Simulation summary

r2SCAN+rVV10 gives a neutral vanadium monovacancy (v_V) (next to 1 Cr, 4 Mn and 9 V) in V4CrMn (P4/mmm, no. 123) (supercell of 24 atoms) a density of states within about 0.4 eV of the Fermi level of 1.040 states/eV per atom.
r2SCAN+rVV10 predicts that a (10-10) slab of Sc2RhGa3 (P63/mmc, no. 194) (slab thickness = 4.5 Å) has a work function of 3.52 eV.
DFT (PBEsol) gives a Sb-for-P substitution (SbP) in Tl3PO4 (P63, no. 173) (1/4 substitution) a substitution energy of 5.00 eV.
GAM predicts that Ag3Bi3ZrS8 (R-3m, no. 166) has a calculated widest gap near the Fermi level of 1.137 eV and a calculated gap between filled and empty levels of 1.137 eV.
DFT-LDA gives a (11-20) slab of MgLaNi2As2 (P-3m1, no. 164) (slab thickness = 8.2 Å) (remark: doubtful: it includes the strain energy of another functional's geometry) a surface energy of 1.24 J/m2.
SevenNet-l3i5 (machine-learned potential) gives a neutral In monovacancy (VIn) (8-fold site) in Ca3Zn8In3 (C2/m, no. 12) (28 atoms per supercell, pure elements as reference) a formation energy of 0.82 eV.
r2SCAN meta-GGA predicts that the (10-11) surface of Y3Pd3Ag2 (P63/mcm) (8.8 Å film) has a surface energy of 1.27 J/m2.
PET-MAD-S 1.6 (machine-learned potential) gives an Au-for-Ge substitution (AuGe) in chalcopyrite ZnGeP2 (1/8 substitution) a substitution energy of 1.82 eV.
DFT-LDA gives a Ni-for-Zn substitution (NiZn) in TaZn2Al5 (C2/m, no. 12) (dopant: Ni, 25%) a density of states within about 0.4 eV of the Fermi level of 0.364 states/eV per atom.
HSE06 hybrid DFT gives a neutral Xe interstitial defect (Xe_i) in Yb4Bi3 (I-43d, no. 220) (28-atom cell, Yb-rich growth conditions) (remark: doubtful: it includes the strain energy of another functional's geometry) a formation energy of 7.44 eV.
r2SCAN meta-GGA predicts that RbO2 (C2/c, no. 15) has a lattice constant a of 6.945 Å, a lattice constant b of 4.515 Å, a lattice constant c of 7.485 Å, a density of 3.449 g/cm³, a mean distance to the nearest neighbour of 1.808 Å and a β of the conventional cell of 105.4 °. Experiment gives RbO2 (I4/mmm) a density of 3.06 g/cm³.
HISS gives the (110) surface of Ta5Fe (P4/mmm) (9.0 Å film) a density of states within about 0.2 eV of the Fermi level of 0.591 states/eV per atom, a spin polarisation near the Fermi level of 1.50 % and a largest spin moment on one atom of 2.589 μB.